First-principles data

1. LiHg3 (space group P63/mmc, #194), r²SCAN geometry: r²SCAN + Boltzmann transport with a constant mean free path (remark: this method missed its lab check) initial slope dρ_H/dB of the ordinary Hall resistivity for B ∥ a at 295 K (negative if electron-like) -1.27 ×10⁻¹⁰ m³/C, RH (ordinary, B → 0, B ∥ c, T = 295 K, negative if electron-like) -1.40 ×10⁻¹⁰ m³/C, directional mean of the ordinary Hall coefficient for ωcτ ≪ 1 at 295 K (RH < 0 for electrons) -1.31 ×10⁻¹⁰ m³/C
2. Ir(111) (clean surface), O atom (bonded to 3 Ir of the surface; accepting an H bond from O) of reacted H2O2 (split into H2O (on Ir) and O (on Ir)), θ = 0.98 nm⁻²: r²SCAN on r²SCAN+rVV10 geometries (remark: other products may be lower) Bader charge on O in the ground state -0.82 e, Bader charge of O with the core hole (hole charge included) -0.65 e, adsorbate's uptake of Bader electrons in response to core ionisation (overstates the charge transfer) 0.83
3. amorphous In-Ga oxide (In:Ga = 1:2), O atom (bonded to 2 In and 1 Ga; 2.55 Å from the defect) at interstitial H (charge -1; as H on metal; nearest metals Ga at 1.5 Å, Ga at 2.1 Å, In at 2.8 Å, Ga at 2.8 Å and In at 2.9 Å): HSE06 on r²SCAN geometries (remark: such values missed their lab check; a learned potential made the glass; usually not the lowest form at this charge) electric quadrupole coupling constant C_Q of the O-17 nucleus 5.72 MHz
4. gas-phase reaction RuCp(dmpd) + NH3 → RuCp(NH2) + Hdmpd, dmpd: 2,4-dimethylpentadienyl: ωB97M(2)//PBE0-D3(BJ) (remark: not checked against measurements) ΔH_298K for the reaction 243.4 kJ mol⁻¹
5. gas-phase reaction VBr4 + H2O → VBr3(OH) + HBr: CCSD(T)//PBE0-D3(BJ) (remark: not checked against measurements; the barrier from the reactants' complex may be much higher) apparent enthalpy barrier of the single step at 298 K, relative to infinitely separated reactants 47.5 kJ mol⁻¹
6. Ni_6 on TiN(111) with the next N plane completely substituted by NH groups, before reaction with the surface: r²SCAN+rVV10 (remark: this method missed its lab check; a lower flat form between the capping groups may have been missed; a larger cell may hold a lower, longer shape; rests on an intact structure that is metastable against reacting with the surface; an idealized termination) energy of the heaped or upright form less the flat-lying form -3.47 eV
7. a-InGaZnO (In:Ga:Zn = 2:1:2), Zn atom (bonded to 4 O; 3.40 Å from the defect) at an O vacancy holding one H (charge +1; as H on metal; the missing O was bonded to 3 In and 1 Zn; nearest metals Zn at 1.8 Å, In at 2.2 Å, In at 2.4 Å, In at 2.6 Å and In at 3.2 Å): LAK on r²SCAN geometries (remark: such values missed their lab check; a learned potential made the glass) ⁶⁷Zn quadrupole coupling constant (C_Q) 38.8 MHz
8. hexafluorobutadiene adsorbed on bare Ge(100), with buckled dimers (p(2×2)), non-dissociative adsorption, θ = 0.78 nm⁻²: r²SCAN+rVV10 minimum C-Ge distance between adsorbate C and surface Ge 2.03 Å, largest change in carbon-carbon bond length on adsorption 0.168 Å, largest Δd(C-F) on adsorption 0.067 Å
9. rutile TiO2 with 2 Ti replaced by Sc and 1 oxygen vacancy in a supercell of 8 formula units, lowest-energy arrangement considered, (101) film with in-plane lattice parameters fixed to those of SnO2, SG P1: r²SCAN+rVV10 (remark: not checked against measurements) average length of the bonds to titanium 1.923 Å, shortest bond distance involving titanium 1.749 Å, ECoN(Ti) 5.1, maximum Ti displacement from the ideal position 0.43 Å, average length of the bonds to scandium 2.120 Å, shortest bond distance involving scandium 2.063 Å
10. a-In-Ga-O (cation ratio In:Ga = 2:1), In atom (bonded to 6 O at 2.14 to 2.45 Å), defect-free, melt-quenched sample 2: r²SCAN (remark: such values missed their lab check, which had only other elements; a learned potential made the glass; the sign means little, as η is near 1) ¹¹⁵In nuclear quadrupole coupling constant (C_Q) -177 MHz, η (EFG) 0.94
11. Si2Cl6 on the unhydroxylated, clean rutile TiO2(110) slab, non-dissociative adsorption, θ = 0.87 nm⁻²: r²SCAN+rVV10 (remark: at best metastable, as a reacted form is lower in r2SCAN+rVV10) minimum Cl-Ti distance between adsorbate Cl and surface Ti 2.90 Å, largest Δd(Si-Cl) on adsorption 0.022 Å, largest change in silicon-silicon bond length on adsorption 0.001 Å
12. rutile TiO2 with 2 B for Ti and 1 O vacancy in 12 formula units, lowest arrangement found, stress-free, space group P1, the ideal rutile cell's axes a ≤ b: DFT-LDA (remark: not checked against measurements; the rutile cell is partly reconstructed; the rutile cell can't hold a distortion that may lower it; the cell is polar, so this may be a frozen ferroelectric's response; undoped rutile TiO2 comes out much too soft; includes local shifts around the defects) ionic polarization calculated from formal charges 23.0 μC/cm²
13. amorphous SiO2 with 4.1 OH per 100 Å² of surface, reaction Mo(CO)6 → Mo(CO)5* + CO at a full inhibitor layer of benzotriazole (bound by benzotriazole + OH* → C6H4N3* + H2O; 2.1 per nm²), less one molecule per cell,, 1.45 nm² periodic slab model: HSE06-D3(BJ)//r²SCAN+rVV10 (remark: not checked against measurements; one patch of a glass that a learned potential made; the reference layer relaxed to a lower form; the slab has a lower form) ETS relative to the separated reactants 0.70 eV, Ea from the adsorbed state 1.36 eV, transition-state energy difference between the inhibited and uninhibited surfaces (inhibited − uninhibited, each at its best site) 0.45 eV, ΔEr for forming the adsorbed products from the non-interacting reactants 0.08 eV, ΔEr for non-interacting reactants going to non-interacting products 0.37 eV
14. a-In-Zn-O (cation ratio In:Zn = 1:2), O atom (bonded to 1 In and 3 Zn; 3.59 Å from the defect) at interstitial H (charge -1; as H on metal; nearest metals Zn at 1.5 Å, In at 2.2 Å, Zn at 2.5 Å, In at 2.6 Å and Zn at 2.8 Å): r²SCAN (remark: such values missed their lab check; a learned potential made the glass; usually not the lowest form at this charge; includes a lasting rearrangement of the glass) electric quadrupole coupling constant C_Q of the O-17 nucleus -2.89 MHz, η (EFG) 0.70
15. monoclinic zirconia, mercury-on-zirconium substitution (Hg_Zr), spin-polarized, total moment 0 μB at charge state 0 and 1 μB at charge state -1, not the lowest-energy structure but a metastable one at charge state -1: HSE (remark: one charge is never the lowest (negative U)) ΔQ (0/-1) 7.31 amu^½ Å, maximum atomic displacement between charge states 0 and -1 0.47 Å
16. N dopant at the O site of amorphous In-Zn-O with cation ratio In:Zn = 1:3, first shell of the O site before the defect is introduced: Zn at 2.02 Å, In at 2.11, 2.11 and 2.45 Å: r²SCAN (remark: a learned potential made the glass; not checked against measurements, and a related check on crystals missed; one site in one model) ε(1-/1+) − Ev 0.63 eV
17. scandium-doped ZrO2 in the polar Pca2_1 phase, Sc on 6.25% of cation sites with compensating V_O on 1.56% of O sites, coherent with the (001) plane of the polar phase at -3% biaxial strain, in its own most stable orientation, one SQS supercell (Zr30Sc2O63): r²SCAN (remark: not checked against measurements) smallest of the three pseudocubic lattice parameters 4.919 Å, intermediate edge length of the pseudocubic cell 5.118 Å, longest pseudocubic lattice constant 5.337 Å
18. substrate-free film comprising 5 (111) cation planes of the cubic HfO2 crystal (P-43m), at -3% biaxial strain, bare, held to its symmetry: r²SCAN+rVV10 (remark: not checked against measurements; keeps its phase only while its symmetry is held; the k-mesh can miss a band edge) Eea relative to the bulk conduction-band edge (positively polarised face) 2.45 eV, bulk-referenced electron affinity (negative polarization face) 3.04 eV
19. MIM capacitor with TiN(001) electrodes, amorphous HfO2 and amorphous SiO2 dielectrics and 1.7 added O per nm², Si atom (bonded to 4 O at 1.63 to 1.67 Å; 2.3 Å from the defect's centre; 3.5 Å into the amorphous SiO2 from the electrode's outer plane) at interstitial H (2.3 Å into the amorphous SiO2 from the electrode's outer plane) in a stack: PBEsol ΔSCF on r²SCAN geometries (remark: atoms' shifts narrowly missed their lab check; one small model of the interface; the frozen core made Si's shifts 12% too large in test molecules) ΔEB(Si 2p) relative to the same atom in the defect-free system 0.84 eV, Si 2p ΔBE, initial-state part (with defect minus without, same atom) 0.63 eV, ΔEB^final(Si 2p), screening term only, vs. the same atom without the defect 0.21 eV
20. tungsten disilicide (WSi2) (space group I4/mmm, #139), free-standing [001] nanowire (d = 1.28 nm), 75 atoms/cell, cell formula W25Si50, 300 K, I ∥ wire axis: r²SCAN (remark: not checked against measurements) G_ball (ΔEF = -0.2 eV) 11.4 G₀, G_ball (ΔEF = -0.1 eV) 11.6 G₀, G_ball (ΔEF = +0.1 eV) 7.93 G₀, G_ball (ΔEF = +0.2 eV) 7.16 G₀
21. t-Hf0.5Zr0.5O2 (001) slab in vacuum (P42/nmc, 6 cation layers), indexed using lattice parameters 3.6, 3.6 and 5.2 Å, alternating planes of hafnium and zirconium, uptake of 1 NH3 per 26 Å² cell on each face: r²SCAN+rVV10 (remark: not checked against measurements; the film left that phase as it relaxed, and what it became depends on the search) cation layer 1 effective coordination number (layers numbered from the surface, mean of top and bottom) 5.3, cation layer 2 effective coordination number (layers numbered from the surface, mean of top and bottom) 6.35, cation layer 3 effective coordination number (layers numbered from the surface, mean of top and bottom) 6.5
22. a-Ga-Zn-O (cation ratio Ga:Zn = 1:5), O atom (bonded to 1 Ga and 3 Zn; 2.80 Å from the defect) at an O vacancy holding one H (charge -1; as H on metal; the missing O was bonded to 1 Ga and 3 Zn; nearest metals Zn at 1.4 Å, Zn at 1.9 Å, Zn at 2.0 Å, Ga at 2.3 Å and Zn at 3.3 Å): r²SCAN (remark: such values missed their lab check; a learned potential made the glass; it may ionize in a larger cell; metals trap two of the electrons, and in HSE06 such forms are almost never as stable as charge +1) electric quadrupole coupling constant C_Q of the O-17 nucleus 2.46 MHz, η (EFG) 0.85
23. dissociative electron attachment to gas-phase GaOBr yielding GaBr⁻ + O: ωB97M-V//ωB97X-D3(BJ) (remark: not checked against measurements) minimum energy thermochemically required for the reaction at 0 K 2.65 eV
24. a single Ru adatom at a B step (with a triangular microfacet), with Cu in every third site of its edge, of Ru(0001): transition-state theory on r²SCAN+rVV10 with PBEsol's prefactor (remark: this method missed its lab check on barriers; the program warned about an electronic state; functionals disagree on its spin; the slab's magnetism may be an artefact; the added element's arrangement is assumed; the prefactor is assumed, and may be tenfold off) push-out rate per path for descending the step at 25 °C 2.6e+08 s⁻¹, push-out rate per path for descending the step at 100 °C 1.8e+09 s⁻¹, push-out rate per path for descending the step at 250 °C 1.5e+10 s⁻¹, push-out rate per path for descending the step at 400 °C 5.1e+10 s⁻¹
25. 2H-WSe2 (space group P63/mmc), N on Se's site next to interstitial H, 2H polytype, at the measured lattice, charge 0, C3v symmetry, local vibrational mode: the highest of 5, mainly a stretch of N-H: HSE harmonic vibrational wavenumber 3522 1/cm
26. gas-phase dissociative ionization e⁻ + SiBr(OMe) → Si(OMe)⁺ + Br + 2 e⁻: CCSD(T)//ωB97X-D3(BJ) (remark: not checked against measurements) minimum energy thermochemically required for the reaction at 0 K 10.11 eV
27. tantalum nitride (TaN) (space group Fm-3m, #225), Cl randomly substituted for N, 2.9 defects per 100 lattice sites, i.e. 6% of the N sublattice: LDA on PBEsol geometries (remark: the perfect host distorts too) density of states at the Fermi level 0.33 states/(eV atom)
28. the gas-phase dissociation SeOCl → SeCl + O: r²SCAN-D4//ωB97X-D3(BJ) (remark: not checked against measurements) bond dissociation energy (BDE) at 0 K 4.21 eV
29. LaPdTl (space group P-62m, #189), r²SCAN geometry: r²SCAN+SOC areal ballistic conductance for transport normal to the (0001) plane 0.444 ×10¹⁵ S/m², areal ballistic conductance for transport normal to the (10-10) plane 0.270 ×10¹⁵ S/m², areal ballistic conductance for transport normal to the (11-20) plane 0.266 ×10¹⁵ S/m², areal ballistic conductance for transport normal to the (10-11) plane 0.429 ×10¹⁵ S/m²
30. silicon carbide (SiC) (space group P63mc, #186), substitutional As on the Si site at the Si-core 30° Shockley partial in the basal plane, 4H polytype, Burgers vector 1/3⟨1-100⟩, line along ⟨11-20⟩, glide plane (0001), core structure: glide set, with its core atoms paired along the line, one defect per 12.3 Å of line: HSE06 on r²SCAN geometries (remark: the same calculation in r2SCAN missed its lab check in Si) binding energy to the dislocation in charge state +1 (positive = attractive) 0.76 eV
31. CH3CHCHC(CH3)O adspecies on the Al termination of RuAl(100): optB88-vdW//rev-vdW-DF2 (remark: the same calculation in rev-vdW-DF2 missed its lab check) adsorption energy, with more negative values meaning stronger binding -2.83 eV, formation energy (gas-phase references: CH4, H2O, H2) 2.48 eV
32. an O vacancy in a stack of amorphous HfO2 between W(110) electrodes with 6.2 more O per nm², 1.5 Å from the electrode's outer plane at interface 1, at a site bonded to 1 Hf + 2 W, 8.8×10¹³ per cm²: HSE (remark: one site in one model; only its sign was checked against measurements) shift in electron barrier height (positive if the EWF increases) -0.03 eV